Computed values

Formula & Space group & Method & Second-order elastic constant C44 [GPa] & Hill-averaged Poisson ratio & Aggregate compressional wave velocity V_P [km/s] & Transverse elastic wave velocity in the polycrystal [km/s] & Debye temperature from elastic wave velocities [K] \\
\hline
trigonal CNbV & P3m1 & PET-OMat-S (machine-learned potential) & 55.69 & 0.338 & 6.711 & 3.322 & 476.8 \\
YLuAl2O6 & P-3m1 & MACE-MPA-0 (machine-learned potential) & 138.6 & 0.288 & 6.973 & 3.803 & 555.9 \\